Computed values

GGA-PBEsol predicts that the (100) surface of Au2AgIn (#119) (4.1 Å film) has a surface energy of 0.95 J/m².
r2SCAN+rVV10 predicts that the (100) surface of AuAsO3 (#12) (9.7 Å film) (remark: doubtful: it includes the strain energy of another functional's geometry) has a surface energy of 0.85 J/m².
vdW-DF-cx predicts that the (100) surface of CsTaSBr4 (#5) (11.3 Å film) (remark: doubtful: it includes the strain energy of another functional's geometry) has a surface energy of 0.14 J/m².
MS1 predicts that the (010) surface of BiNbO4 (#15) (11.2 Å film) (remark: doubtful: it includes the strain energy of another functional's geometry) has a surface energy of 0.75 J/m².